DFT results

monoclinic KFeCr<sub>2</sub>O<sub>8</sub> in C2/m, no. 12, neutral Cr self-interstitial (Cr<sub>i</sub>), 36-atom cell, from the pure elements
functional: DFT-PBEsol
remark: not the ground state
formation energy: -0.87 eV

PbCd2STe2 in P3m1
functional: DFT-PBEsol
calculated widest gap near the Fermi level: 0.700 eV
calculated gap between filled and empty levels: 0.700 eV

BaSrZr2As4O16 in C2/m
functional: r2SCAN50
remark: doubtful: it includes the strain energy of another functional's geometry
energy of mixing from BaZrAs2O8 and SrZrAs2O8 in the C2/m structure: 4.098 meV/atom

rhombohedral ScHf<sub>4</sub>N<sub>5</sub> in R-3m, no. 166, neutral N vacancy (V<sub>N</sub>) (site 2 of 3), 30-atom cell
functional: DFT-PBEsol
density of states within about 0.4 eV of the Fermi level: 0.277 states/eV per atom

TaVSi2AsP in P4mm
functional: DFT (r2SCAN)
lattice constant a: 3.411 Å
lattice constant c: 7.577 Å
density: 7.420 g/cm³
mean distance to the nearest neighbour: 2.528 Å
mean distance from As to its 9 nearest neighbours: 2.761 Å
mean distance from P to its 9 nearest neighbours: 2.751 Å

WN in Pm-3m
functional: DFT (r2SCAN)
density of states within about 0.4 eV of the Fermi level: 0.266 states/eV per atom

tetragonal AuAgIn(001) surface in P4/nmm, no. 129, 8.7 Å film
functional: BEEF-vdW
remark: doubtful: it includes the strain energy of another functional's geometry
surface energy: 0.79 J/m2

MgZn4O5 in Immm
functional: BLYP
mean electron effective mass: 0.23 m_e